RhIrZnSn (space group F-43m) was studied in r²SCAN, where its states at the Fermi level per eV per atom of its element (Rh 4d) equals 0.88, its states at the Fermi level per eV per atom of its element (Ir 5d) equals 0.59, its states at the Fermi level per eV per atom of its element (Zn 3d) equals 0.006, its states at the Fermi level per eV per atom of its element (Sn 5s) equals 0.043 and its states at the Fermi level per eV per atom of its element (Sn 5p) equals 0.27.
Within r²SCAN, the Th-Au compound Th2Au (space group I4/mcm) is found to have a states at the Fermi level per eV per atom of its element (Th 6d) of 1.04, a states at the Fermi level per eV per atom of its element (Th 5f) of 0.38 and a states at the Fermi level per eV per atom of its element (Au 5d) of 0.11.